First-principles data

We ran r²SCAN on the radium calcium oxide RaCa2O3 (P-3m1) and found that its shear elastic modulus is 55 GPa and its E-modulus is 138 GPa.

We ran r2SCAN+rVV10 on RbUCl6 (R-3) and found that its incompressibility is 15 GPa.

When ordered Ba0.25Sr0.75O (Pm-3m) is calculated with r²SCAN, the magnetic moment per atom is 0.00 μB per atom.

We ran HSE06 on the zirconium oxide Zr6O11 (Pmm2) and found that its calculated Eg^dir is 1.67 eV.

When the bismuth indium telluride BiInTe (Pnma) is calculated with r2SCAN+rVV10, the incompressibility is 19 GPa.

When the manganese gallium tantalum fluoride MnGa7Ta8F48 (P1) is calculated with r²SCAN (remark: the magnetic order is undecided), the magnetic moment per atom is 0.09 μB per atom.

When ordered Mg0.8Hg0.2S (R3m) is calculated with HSE06, the cell volume per atom is 23.3 Å³ per atom.

We ran r²SCAN on the Ga self-interstitial in MAX-phase V2GaC and found that its single-atom gallium binding energy in the host is -2.53 eV, its relaxation volume of one Ga interstitial is 15.0 Å³ and its change in total magnetic moment of the cell on adding one Ga atom is 0.00 Bohr magnetons.

We ran r2SCAN+rVV10 on the barium tin sulfide BaSnS2 (P2_1/c) and found that its magnetic moment per atom is 0.00 μB per atom.

When an Y substitutional on Ca in calcium gallium oxide CaGa2O4 (Pna2_1) is calculated with the study of a defect in HSE06 (with r2SCAN's lattice and size correction), the EC − ED (HSE06) is 0.06 eV, the HSE06 defect acceptor level above the VBM is 4.88 eV and the HSE06 depth of the defect's deepest level from the nearer band edge is 0.06 eV.

We ran r²SCAN on the (001) surface of barium iron tin oxide Ba24FeSn7O40 (C2) and found that its surface energy per unit area is 0.67 J m-2.

We ran r²SCAN on the (010) surface of Y2Zr5Ir3 intermetallic (Cmc2_1) and found that its energy of hydrogen adsorption with the regularized-restored SCAN (r²SCAN) functional is -0.904 eV.

When BaMg11 (I41/amd) is calculated with r²SCAN, the formation energy from the elements is -0.06 eV per atom.

When the (11-22) surface of Ta5Si3B (P6_3/mcm) is calculated with r²SCAN, the surface energy per unit area is 2.50 J m-2.

When the sodium lithium chloride Na2LiCl3 (P-3m1) is calculated with TDDFT on the F centre (PBE0, in an embedded cluster), the mean F-center absorption energy (TDDFT) is 3.19 eV, the lowest F-center absorption energy (TDDFT) is 3.04 eV and the TD-DFT splitting of the F-centre absorption band is 0.23 eV.

When the (010) surface of Tl3VSe2S2 (Fmm2) is calculated with r2SCAN+rVV10, the ionization potential (IP) is 5.25 eV.

We ran r²SCAN on GdGaAl intermetallic (P-6m2) and found that its largest local moment is 7.20 Bohr magnetons, its magnetization is 0.00 T, its absolute value of the spin polarization at EF is 0.00 % and its energy of the lowest non-ferromagnetic order relative to the ferromagnetic state is -13 meV per magnetic atom.

We ran r2SCAN+rVV10 on AuBe2 intermetallic (Fd-3m) and found that its formation energy from the elements is -0.12 eV per atom.

We ran r²SCAN on ZrCu intermetallic (Cm) and found that its degree of elongation of the equilibrium particle shape is 1.05, its degree of flatness of the equilibrium particle shape is 1.03, its proportion of the equilibrium particle surface occupied by the dominant facet type is 20 %, its Wulff-averaged surface energy is 1.773 J m-2, its E_form (5 nm NP) is 0.099 eV per atom and its sphericity of the Wulff shape is 0.95.

When Cu16Cd8ZrSn7Te32 (I-42m) is calculated with r2SCAN+rVV10, the formation energy from the elements is -0.26 eV per atom.

When HgCd2Se2S (Cmc21) is calculated with r2SCAN+rVV10, with faces that a learned potential relaxed and DFT didn't, the 5 nm particle formation energy from slabs optimized with a machine learning potential rather than DFT is -0.455 eV per atom.

We ran r²SCAN on the barium terbium silver telluride BaTbAgTe3 (Cmcm) (remark: another defect is cheaper) and found that its minimum site-exchange energy of two unlike atoms is 1.88 eV.

We ran r2SCAN+rVV10 on the (11-23) surface of Sb4S3 (R-3m) and found that its surface energy per unit area is 0.49 J m-2.

When SmNiIn intermetallic (P-62m) is calculated with r²SCAN, the ρ is 8.64 g cm⁻³, the formation energy with respect to competing phases is 3 meV/atom and the DOS(EF) is 0.94 per eV per atom.